First-principles data

formula & case & theory & remark & harmonic freq. (intensity-weighted avg.) [1/cm] \\
\hline
α-cristobalite SiO2(101) slab bearing 4.9 single silanols (≡Si-OH) per square nanometer of surface & band of the bend of OH bonded to Si (mixed with the Si-O stretch of OH bonded to Si; motion of the slab's own bonds; 5 modes per cell) at the reacting site after the step Sn-O-H* + HfCl4 → Sn-O-HfCl3* + HCl (earlier: SnCl4 binds at O-H and loses Cl as HCl, then H2O replaces the grafted group's Cl with OH, releasing HCl (three times)), cell area 1.6 nm² & PBEsol & such values missed their lab check in r2SCAN+rVV10; the product may have lower forms & 882 \\